Formula  Space group  Case  Functional  Result
cubic Au1 Ga1 Zr1  F4̄3m, no. 216  temperature: 900, bands: hse06, carriers: holes, doping: 19  AMSET without the carriers' screening of phonons (r²SCAN's bands fitted to HSE06's, with spin-orbit coupling)  relative contribution of polar optical phonons to hole scattering in the pure crystal at 900 K 66 %; Fröhlich scattering rate for holes in the pristine material at 900 K 35.4 per ps; σ (p = 10¹⁹ cm⁻³, 900 K, AMSET) 38 S/cm; AMSET thermopower at 900 K for 10¹⁹ cm⁻³ hole doping 397 μV/K
rhombohedral Pb1 S2 Tl2  R3̄m, no. 166  temperature: 900, bands: hse06, carriers: holes, doping: 19  AMSET without the carriers' screening of phonons (r²SCAN's bands fitted to HSE06's, with spin-orbit coupling)  relative contribution of polar optical phonons to hole scattering in the pure crystal at 900 K 95 %; Fröhlich scattering rate for holes in the pristine material at 900 K 158.9 per ps; AMSET thermopower at 900 K for 10¹⁹ cm⁻³ hole doping 111 μV/K
tetragonal In2 S2 Se1  I4₁md, no. 109  -  AMSET without the carriers' screening of phonons (r²SCAN's bands fitted to HSE06's, with spin-orbit coupling)  relative contribution of polar optical phonons to hole scattering in the pure crystal at 900 K 94 %; ratio of the maximum p-type power factor along the best axis to the worst-axis power factor at the same carrier concentration (AMSET, 900 K) 2.2; (S²σ)_max for hole doping along the highest-PF axis (AMSET, T = 900 K) 1.3 μW/(cm K²); σ (p = 10¹⁹ cm⁻³, 900 K, AMSET) 0.00 S/cm; AMSET-calculated mobility at 900 K for a hole concentration of 10¹⁹ cm⁻³ 0.0 cm²/(V s)
rhombohedral In1 Sb1 Se2 Te1  R3m, no. 160  temperature: 900, bands: hse06, carriers: holes, doping: 19  AMSET without the carriers' screening of phonons (r²SCAN's bands fitted to HSE06's, with spin-orbit coupling)  relative contribution of polar optical phonons to hole scattering in the pure crystal at 900 K 86 %; Fröhlich scattering rate for holes in the pristine material at 900 K 234.9 per ps; AMSET thermopower at 900 K for 10¹⁹ cm⁻³ hole doping 378 μV/K